Computed values

* ordered In1.5Ga0.5O3 (R3): PBEsol E_mix (ref. In2O3 and Ga2O3, both R-3c) 19.14 meV atom⁻¹
* InGa3O6 (R3): HSEsol (remark: doubtful: it includes the strain energy of another functional's geometry) E_mix (ref. In2O3 and Ga2O3, both R-3c) 24.23 meV atom⁻¹